First-principles data

compound; symmetry; system; method; remark; result
m-HfO2; -; Ti–N complex (Ti_Hf–N_O); PBE0; the host may rearrange around N_O–Ti_Hf(+5); ε(3+/5+) − Ev 1.19 eV
NiPt3; P63/mmc; (10-10) surface, ending in NiPt over 2 Pt; DFT-r2SCAN; -; tensile surface stress τ averaged over in-plane directions 2.6 N/m
alpha-TeO2; P41212; Te vacancy; DFT-HSE06; further charges may be stable; "ε(-/2+) − Ev 1.34 eV; Ec − ε(-/2+) 2.82 eV; ε(2-/-) − Ev 1.52 eV; Ec − ε(2-/-) 2.64 eV; ε(4-/2-) − Ev 1.66 eV; Ec − ε(4-/2-) 2.50 eV"
YFe4P12; Im-3; neutral P vacancy (V_P), P-rich; DFT-r2SCAN; -; formation enthalpy 2.54 eV